Task: estimate the N12 result for a (10-10) slab of TiNbNi2Zn2 (P-3m1, #164) (14.7-Å-thick slab) (remark: doubtful: it includes the strain energy of another functional's geometry).
Answer: surface energy σ 2.40 J/m^2

Task: estimate the r2SCAN result for a (001) slab of α-cristobalite BeF2 (P4_12_12, #92) (6.6-Å-thick slab).
Answer: electron affinity (EA) 1.79 eV

Task: estimate the r2SCAN result for a (110) slab of Au5Ga2Ge2 (C2/m, #12) (10.5-Å-thick slab).
Answer: nearest-neighbor distance averaged over all atoms 2.535 Å, distance between the top and bottom atomic planes of the slab 8.989 Å and minimum nearest-neighbour distance 2.497 Å

Q: What does r2SCAN give for an Ag dopant on a Pd site (next to 1 Bi, 7 Pd and 3 Se) in Pd4BiSe (C2/m, #12) (on 1 of 16 sublattice sites)?
A: The lattice parameter a is 7.393 Å, the b-axis lattice constant is 16.16 Å, the c is 4.669 Å, the mean distance between the dopant and its 11 nearest neighbours is 2.906 Å and the ΔV_atom/V_atom is 1.168 %.

Q: What does OFR2 give for a neutral vacant Sr site (site 3 of 4) in Sr6IrRh (Amm2, #38) (supercell of 24 atoms)?
A: The density of states N(E) averaged over approximately EF ± 0.4 eV is 0.607 states/eV per atom.

Q: What does EV93 give for a neutral Rb vacancy (8-fold site) in Rb3PtO4 (I4/mmm) (32-atom cell)?
A: The density of states N(E) averaged over approximately EF ± 0.4 eV is 0.991 states/eV per atom.

Q: What does HSE06 give for a (11-20) slab of Gadox (Gd2O2S) (5.7-Å-thick slab)?
A: The electron affinity (EA) is 1.75 eV.

Task: estimate the DD-r2SCANH result for K4Ba4Hg4BiSb3 (P-43m, #215) (remark: doubtful: the k-points may have missed a band edge, or a crossing of bands).
Answer: calculated bandgap energy 1.38 eV